bare Ru(0001) versus β-Si3N4(0001) with 6.0 OH and 6.0 NH per nm², initial uptake of tricarbonyl(trimethylenemethane)ruthenium after the inhibitor butanal (100 Pa; a full layer wherever it stays), precursor at 10 Pa | transition-state theory on optB88-vdW//r2SCAN+rVV10 (no better than guessing on published processes) (remark: r2SCAN+rVV10 missed its lab check on sticking probabilities; first steps on ideal surfaces, not a film's selectivity; the slab has a lower form; this approach missed its lab check on selectivity; uptake on Ru(0001) may be too high; uptake on hydroxylated Si3N4 may be too low) | log10 of the uptake rate on Ru(0001) over that on hydroxylated Si3N4 at 150 °C 3.4